1. clean W(110) surface, reaction Hf(NMe2)4 → C8H23HfN4* + H* (by C-H scission; Hf(NMe2)4 = tetrakis(dimethylamido)hafnium) at a full inhibitor layer of (dimethylamino)dimethyl(octyl)silane (bound by SiMe2(nOct)(NMe2) → SiC11H26N* + CH3*; 1.3 per nm²), 1.48 nm² of surface per supercell: r2SCAN+rVV10 reacting C-H distance at the transition state 1.87 Å, reacting H-W distance at the transition state 2.13 Å, reacting C-W distance at the transition state 3.97 Å
2. TiN(100) (clean surface), reaction [C7H5O2]* + Ru(tmm)(CO)3 → [C7H5O2]Ru(tmm)(CO)2* + CO (Ru(tmm)(CO)3 = tricarbonyl(trimethylenemethane)ruthenium) at a full inhibitor layer of benzoic acid (bound by PhCOOH → C7H5O2* + ½ H2; 5.6 per nm²), less one molecule per cell,, surface cell area 1.78 nm², p = 10 Pa: transition-state theory on rev-vdW-DF2//r2SCAN+rVV10 (remark: not checked against measurements; from a constrained structure, not a true saddle; the final products' energy is unknown; with estimated vibrations) log10 of the net rate per site in s⁻¹, ignoring competing reactions (150 °C) -87.1, log10 of the net rate per site in s⁻¹, ignoring competing reactions (250 °C) -70.9, log10 of the net rate per site in s⁻¹, ignoring competing reactions (350 °C) -59.9
3. hydroxylated monoclinic HfO2(-111), with 2.3 terminal OH and 2.3 bridging OH per nm², reaction Ru(EtCp)2 → Ru(EtCp)* + EtCp* (Ru(EtCp)2 = bis(ethylcyclopentadienyl)ruthenium), 1.31 nm² cell: HSE06-D3(BJ)//r2SCAN+rVV10 (remark: not checked against measurements) reaction energy (from the separated reactants to the adsorbed products, with the surface annealed) 0.52 eV
4. amorphous SiO2 with 4.1 OH per nm², reaction O-H* + Ta(NtBu)(NMe2)3 → O-Ta(NHtBu)(NMe2)3* (Ta(NtBu)(NMe2)3 = (tert-butylimido)tris(dimethylamido)tantalum) at a full inhibitor layer of (dimethylamino)trimethylsilane (bound by SiMe3(NMe2) + H* → SiC3H9* + C2H7N; 2.8 per nm²), 1.45 nm² cell: ωB97M-V//r2SCAN+rVV10 (remark: not checked against measurements; one patch of a glass that a learned potential made; the slab has a lower form) transition-state energy (relative to the separated reactants) 1.38 eV, activation barrier (from the adsorbed state) 2.17 eV, reaction energy (from the separated reactants to the adsorbed products) 0.70 eV
5. H-terminated Ru(0001) with one H atom in every fcc hollow, reaction MoOCl4 → MoCl4* + O*, surface cell area 1.01 nm², p = 10 Pa: transition-state theory on r2SCAN+rVV10 (remark: this method missed its lab check on sticking probabilities; another reaction may be faster; crowded by its periodic images; the adsorbed molecule is an ion; the product can fall back, so it assumes a further step that takes 1 s; with estimated vibrations) log10 of the net rate per site in s⁻¹, ignoring competing reactions (150 °C) -14.5, log10 of the net rate per site in s⁻¹, ignoring competing reactions (250 °C) -14.0, log10 of the net rate per site in s⁻¹, ignoring competing reactions (350 °C) -13.7, log10 of the net rate per site in s⁻¹, ignoring competing reactions (450 °C) -13.4
6. bare Cu(111), reaction [C7H8N]* + Ru(EtCp)2 → EtCp* + [C7H8N]Ru(EtCp) (Ru(EtCp)2 = bis(ethylcyclopentadienyl)ruthenium) at a full inhibitor layer of p-toluidine (bound by toluidine → C7H8N* + ½ H2; 4.0 per nm²), 1.48 nm² cell: r2SCAN+rVV10 (remark: not checked against measurements; a surface atom is drawn up, over an unknown barrier) reaction energy (from the separated reactants to the separated products) 4.20 eV